Calculated properties

Task: estimate the r2SCAN0 result for PtAl7F24 (space group P-1) (remark: the magnetic order is undecided).
Answer: maximum local magnetic moment 0.59 μ_B, μ_0M_s 0.03 T and energy of the lowest non-ferromagnetic order relative to the ferromagnetic state 0.0 meV per magnetic atom